[AMSET (on r²SCAN's bands)] palladium(II) selenide (PdSe) (P4₂/mbc, no. 135): μ_e in the photovoltaic cell = 1099.0 cm² V⁻¹ s⁻¹, hole mobility (μ_h) of the cell's absorber = 73.2 cm² V⁻¹ s⁻¹
[r²SCAN] PbVO₃ (P4mm, no. 99): maximum atomic magnetic moment μ_max = 0.69 μB, saturation magnetic polarisation J_s = 0.00 T, FM stabilisation energy against the most favourable competing order = -19 meV per magnetic atom
[r²SCAN] TiGeSi (Cmcm): formation enthalpy = -0.45 eV atom⁻¹
[PBEsol] Ba3Sc2O6 (I4/mmm), element: O (remark: with PBEsol standing in): largest ¹⁷O CSA span = 412 ppm